Calculated properties

formula & case & functional & remark & result \\
\hline
aqueous 1:1 reaction between [Ge(OH)6]²⁻ and neutral C2H5NO2 yielding [Ge(C2H3NO2)(OH)4]²⁻ with loss of 2 H2O & ligand, in any protonation state: acetohydroxamate & ωB97M-V/SMD//B3LYP-D4 with 12 explicit outer waters & not checked against measurements, and ωB97M-V/SMD's mean absolute error on binding constants is 2.5 log units & log K value for the reaction at 25 °C 7.0; ΔG° of reaction at 25 °C -39.7 kJ/mol \\
the aqueous equilibrium [ReO3(OH)(H2O)] + H3PO4 ⇌ [ReO3(H2PO4)(H2O)2] & ligand, in any protonation state: phosphate & LC-ωPBE-D3(BJ)/SMD//B3LYP-D4 with no outer waters & not checked against measurements, and ωB97M-V/SMD's mean absolute error on binding constants is 9.3 log units & log K value for the reaction at 25 °C -0.7 \\
aqueous ligand exchange reaction [Ti(PO4)(OH)3(H2O)]²⁻ + H3PO4 → [Ti(HPO4)2(OH)2(H2O)]²⁻ + H2O & ligand, in any protonation state: phosphate & ωB97M-V/SMD//B3LYP-D4 with no outer waters & not checked against measurements, and ωB97M-V/SMD's mean absolute error on binding constants is 9.3 log units & log K value for the reaction at 25 °C 13.3; ΔG° of reaction at 25 °C -75.7 kJ/mol \\
substitution step from [NbO(C2O4)(OH)(H2O)2] + C2H2O4 to [NbO(C2HO4)(C2O4)(H2O)2] + H2O in water & ligand, in any protonation state: oxalate & r2SCAN-D4/SMD//B3LYP-D4 with 12 explicit outer waters & not checked against measurements, and ωB97M-V/SMD's mean absolute error on binding constants is 2.5 log units & log K value for the reaction at 25 °C -0.4 \\
aqueous conversion of [Ru(OH)4(H2O)2] and C4H6O6 into [Ru(C4H3O6)(OH)(H2O)2] with elimination of 3 H2O & ligand, in any protonation state: L-tartrate & PBE0-D3(BJ)/SMD//B3LYP-D4 with 12 explicit outer waters & not checked against measurements, and ωB97M-V/SMD's mean absolute error on binding constants is 2.5 log units & log K value for the reaction at 25 °C 9.0 \\
aqueous ligand exchange reaction [WO4]²⁻ + C2H5NO2 → [WO3(C2H3NO2)]²⁻ + H2O & ligand, in any protonation state: acetohydroxamate & LC-ωPBE-D3(BJ)/SMD//B3LYP-D4 with no outer waters & not checked against measurements, and ωB97M-V/SMD's mean absolute error on binding constants is 9.3 log units & log K value for the reaction at 25 °C 0.7 \\
the aqueous equilibrium [VO2(C3H4O4)(H2O)3]⁺ + C3H4O4 ⇌ [VO(C3H3O4)(C3H4O4)(OH)]⁺ + 3 H2O & ligand, in any protonation state: malonate & r2SCAN-D4/SMD//B3LYP-D4 with 12 explicit outer waters & not checked against measurements, and ωB97M-V/SMD's mean absolute error on binding constants is 2.5 log units; a species often fell apart among outer waters & log K value for the reaction at 25 °C 3.3 \\
aqueous-phase conversion of [Ge(C2H3O2)(OH)4]⁻ to [Ge(C2H3O2)2(OH)3]⁻ by C2H4O2 with release of H2O & ligand, in any protonation state: acetate & PBE0-D3(BJ)/SMD//B3LYP-D4 with 12 explicit outer waters & not checked against measurements, and ωB97M-V/SMD's mean absolute error on binding constants is 2.5 log units & log K value for the reaction at 25 °C 0.1 \\
aqueous conversion of [Mo(OH)4(H2O)2] and C6H6O2 into [Mo(C6H4O2)(OH)2(H2O)2] with elimination of 2 H2O & ligand, in any protonation state: catecholate & r2SCAN-D4/SMD//B3LYP-D4 with 12 explicit outer waters & not checked against measurements, and ωB97M-V/SMD's mean absolute error on binding constants is 2.5 log units & log K value for the reaction at 25 °C 7.6 \\
the aqueous equilibrium [Zr(OH)4(H2O)2] + H3P2O7⁻ + H⁺ ⇌ [Zr(P2O7)(H2O)6] & ligand, in any protonation state: pyrophosphate & PBE0-D3(BJ)/SMD//B3LYP-D4 with no outer waters and a literature proton hydration energy & not checked against measurements, and ωB97M-V/SMD's mean absolute error on binding constants is 9.3 log units & log K value for the reaction at 25 °C 17.0 \\
solution-phase equilibrium C9H7NO + [Zr(OH)2(H2O)6]²⁺ ⇌ [Zr(C9H6NO)(OH)(H2O)4]²⁺ + 3 H2O (solvent: water) & ligand, in any protonation state: 8-hydroxyquinolinate & r2SCAN-D4/SMD//B3LYP-D4 with 12 explicit outer waters & not checked against measurements, and ωB97M-V/SMD's mean absolute error on binding constants is 2.5 log units & log K value for the reaction at 25 °C 6.6 \\
aqueous-phase association [TeO(OH)2(H2O)2] + C2H4O2 ⇌ [Te(C2H3O2)(OH)3(H2O)2] & ligand, in any protonation state: acetate & r2SCAN-D4/SMD//B3LYP-D4 with 12 explicit outer waters & not checked against measurements, and ωB97M-V/SMD's mean absolute error on binding constants is 2.5 log units & log K value for the reaction at 25 °C 2.0 \\